Calculated properties

Crystal & Symmetry & Theory & Compression modulus [GPa] \\
\hline
Ag$_3$Cd$_3$In & Ama2 & DFT-PBEsol & 84 \\